A sheet of GeBi2Se2Te2 (R3m) (1 layer) was studied in vdW-DF-C09 (remark: doubtful), where its EA equals 4.67 eV. Within r2SCAN, LiK (Pm-3m, No. 221) is found to have an atomic volume of 47.0 Å3/atom. the HgCuZr4(101) surface (P4/mmm, No. 123) (12.4 Å thin film) was studied in PBE, where its calculated band gap equals 0.00 eV. The (10-10) surface of Os (P63/mmc) (14.2 Å film) was studied in PBEsol, where its average nearest-neighbor distance equals 2.646 Å, its film thickness measured between the outermost atomic centers equals 12.37 Å and its minimum interatomic distance equals 2.618 Å. A 2D slab of WTi3Te6S2 was studied in WC (remark: doubtful: the smearing may have much effect on the result), where its total magnetic moment per atom equals 0.00 μB per atom. Within r2SCAN+rVV10, a 2D slab of BiMnSbTe4 (R3m, No. 160) (layer count 2) is found to have an ionization potential of 4.53 eV. the PdCo(11-20) surface (R-3m, No. 166) (9.4 Å thin film) was studied in PBE, where its mean density of states in a window of roughly ±0.2 eV centred on EF equals 1.256 states/eV per atom, its near-EF spin polarization equals -75.90 % and its largest local magnetic moment (spin contribution) equals 2.084 μ_B. Within r2SCAN, the CsCl-type AgLi(110) surface (Pm-3m, No. 221) (9.0 Å thin film) (remark: doubtful: it includes the strain energy of another functional's geometry) is found to have a surface energy σ of 0.69 J m⁻². Within MACE-MPA-0 (machine-learned potential), Pb5S2Se3 (I4/mmm) is found to have a lowest zone-center optical phonon frequency (negative if imaginary) of -46.03 cm⁻¹. Within PBE, a 2D slab of HfSe2 is found to have an EA of 5.02 eV. Within PBEsol, a neutral interstitial oxygen atom (O_i) in Co2NiSi6 (P-3m1, No. 164) (pure-element reservoirs, 36-atom supercell) (remark: doubtful) is found to have a formation energy of -0.66 eV. Al3PtCoRh (Immm, No. 71) was studied in r2SCAN, where its mean density of states in a window of roughly ±0.4 eV centred on EF equals 0.336 states/eV per atom. the α-MoGe2(100) surface (9.5 Å thin film) was studied in PET-OMat-S (machine-learned potential), where its surface energy σ equals 1.44 J m⁻². Within HSE06@PBE, InAlO3 (C2/m, No. 12) is found to have a calculated band gap of 4.01 eV. A sheet of Pb2SO was studied in PBE, where its calculated band gap equals 1.29 eV. Within HSE06, the Al2NP(11-20) surface (R3m, No. 160) (3.5 Å thin film) is found to have an ionization potential of 6.46 eV.